Simulation summary

compound & system & functional & maximum restoring force F$_{max}$ on F [eV/Å] & upward displacement of the F atom at maximum force [Å] & angle between the flight direction and the surface normal as the F comes clear [degrees] & E$_{kin}$,∥(F) on clearing the surface [eV] & lattice kinetic energy as the departing F atom clears the slab [eV] & max atomic displacement (slab atoms, at the time of F escape) [Å] \\
\hline
Si(111), with one H on each top Si atom, then modified (added HF: 5.2 per nm²) & recoil ejection of F from the surface, kick along the outward normal to the F atom, which has 1 F-Si bond to the surface and is outermost, 1.15 nm² cell at 0 K, one trajectory after a recoil of 8.741 eV & r²SCAN molecular dynamics & 4.24 & 0.62 & 34 & 0.32 & 1.29 & 1.32 \\
(110) surface of tungsten, initially bare, with 28.3 fluorine atoms added per square nanometer & recoil ejection of F from the surface, kick along the outward normal to the F atom, which has 1 F-W bond to the surface and is outermost, 0.85 nm² cell at 0 K, one trajectory after a recoil of 6.796 eV & r²SCAN molecular dynamics & 4.76 & 0.45 & 8 & 0.02 & 0.48 & 0.32 \\
F-modified Ge(100) (12.5 F atoms/nm² added to the clean p(2×2) buckled-dimer surface) & recoil ejection of F from the surface, kick along the outward normal to the F atom, which has 1 F-Ge bond to the surface and is outermost, 1.28 nm² cell at 0 K, one trajectory after a recoil of 5.395 eV & r²SCAN molecular dynamics & 4.09 & 0.36 & 1 & 0.00 & 0.28 & 0.44 \\